Simulation summary

According to r²SCAN, HfPdZn in Cmcm (remark: metallic, and in good metals electrons carry most of the heat) has a K/μ of 2.84, a longitudinal elastic wave velocity (v$_{l}$) of 4.41 km/s, a sound velocity v$_{T}$ (shear mode) of 2.16 km/s, a Debye-averaged speed of sound of 2.42 km/s, a characteristic Debye temperature Θ of 281 K and a theoretical minimum κ$_{L}$ of 0.74 W m-1 K-1.
At the r²SCAN level, Fe2HfAl in Fm-3m (remark: metallic, and in good metals electrons carry most of the heat) shows a K/μ of 2.22, a longitudinal elastic wave velocity (v$_{l}$) of 4.62 km/s, a sound velocity v$_{T}$ (shear mode) of 2.45 km/s, a Debye-averaged speed of sound of 2.74 km/s, a characteristic Debye temperature Θ of 335 K and a theoretical minimum κ$_{L}$ of 0.90 W m-1 K-1.
At the r²SCAN level, ZrFePt6 in P4/mmm (remark: metallic, and in good metals electrons carry most of the heat) shows a K/μ of 2.50, a longitudinal elastic wave velocity (v$_{l}$) of 4.60 km/s, a sound velocity v$_{T}$ (shear mode) of 2.35 km/s, a Debye-averaged speed of sound of 2.63 km/s, a characteristic Debye temperature Θ of 314 K and a theoretical minimum κ$_{L}$ of 0.83 W m-1 K-1.
According to r²SCAN, CuPtPdSc in I-4m2, tetragonal (remark: metallic, and in good metals electrons carry most of the heat) has a K/μ of 2.67, a longitudinal elastic wave velocity (v$_{l}$) of 4.67 km/s, a sound velocity v$_{T}$ (shear mode) of 2.34 km/s, a Debye-averaged speed of sound of 2.62 km/s, a characteristic Debye temperature Θ of 315 K and a theoretical minimum κ$_{L}$ of 0.85 W m-1 K-1.
According to r²SCAN, EuCrO$_{5}$H in P2$_{1}$/c, monoclinic has a K/μ of 1.76, a longitudinal elastic wave velocity (v$_{l}$) of 4.44 km/s, a sound velocity v$_{T}$ (shear mode) of 2.53 km/s, a Debye-averaged speed of sound of 2.81 km/s, a characteristic Debye temperature Θ of 361 K and a theoretical minimum κ$_{L}$ of 0.98 W m-1 K-1.
According to r²SCAN, In$_{4}$La$_{3}$Ca in P4/mmm, tetragonal (remark: metallic, and in good metals electrons carry most of the heat) has a K/μ of 2.30, a longitudinal elastic wave velocity (v$_{l}$) of 3.45 km/s, a sound velocity v$_{T}$ (shear mode) of 1.81 km/s, a Debye-averaged speed of sound of 2.03 km/s, a characteristic Debye temperature Θ of 194 K and a theoretical minimum κ$_{L}$ of 0.41 W m-1 K-1.
At the r²SCAN level, La3Pt2B2N3 in I4/mmm (remark: metallic, and in good metals electrons carry most of the heat) shows a K/μ of 1.99, a longitudinal elastic wave velocity (v$_{l}$) of 5.43 km/s, a sound velocity v$_{T}$ (shear mode) of 2.98 km/s, a Debye-averaged speed of sound of 3.32 km/s, a characteristic Debye temperature Θ of 398 K and a theoretical minimum κ$_{L}$ of 1.0 W m-1 K-1.
According to r2SCAN+U, Ni2CoSbO6 in P1 has a K/μ of 2.30, a longitudinal elastic wave velocity (v$_{l}$) of 6.99 km/s, a sound velocity v$_{T}$ (shear mode) of 3.67 km/s, a Debye-averaged speed of sound of 4.10 km/s, a characteristic Debye temperature Θ of 560 K and a theoretical minimum κ$_{L}$ of 1.7 W m-1 K-1.
At the r2SCAN+rVV10 level, K2MoS4 in Pnma shows a K/μ of 1.93, a longitudinal elastic wave velocity (v$_{l}$) of 3.62 km/s, a sound velocity v$_{T}$ (shear mode) of 2.00 km/s, a Debye-averaged speed of sound of 2.23 km/s, a characteristic Debye temperature Θ of 220 K and a theoretical minimum κ$_{L}$ of 0.47 W m-1 K-1.
According to r²SCAN, Pd$_{3}$Ir$_{2}$Ti$_{4}$ in C2/m, monoclinic (remark: metallic, and in good metals electrons carry most of the heat) has a K/μ of 3.82, a longitudinal elastic wave velocity (v$_{l}$) of 4.89 km/s, a sound velocity v$_{T}$ (shear mode) of 2.15 km/s, a Debye-averaged speed of sound of 2.43 km/s, a characteristic Debye temperature Θ of 292 K and a theoretical minimum κ$_{L}$ of 0.83 W m-1 K-1.
At the r²SCAN level, RuCrNbTa in P4mm, tetragonal (remark: metallic, and in good metals electrons carry most of the heat) shows a K/μ of 2.40, a longitudinal elastic wave velocity (v$_{l}$) of 5.74 km/s, a sound velocity v$_{T}$ (shear mode) of 2.97 km/s, a Debye-averaged speed of sound of 3.32 km/s, a characteristic Debye temperature Θ of 400 K and a theoretical minimum κ$_{L}$ of 1.1 W m-1 K-1.
According to r²SCAN, Zn$_{12}$Sm in I4/mmm, tetragonal (remark: metallic, and in good metals electrons carry most of the heat) has a K/μ of 1.54, a longitudinal elastic wave velocity (v$_{l}$) of 4.74 km/s, a sound velocity v$_{T}$ (shear mode) of 2.80 km/s, a Debye-averaged speed of sound of 3.10 km/s, a characteristic Debye temperature Θ of 372 K and a theoretical minimum κ$_{L}$ of 0.93 W m-1 K-1.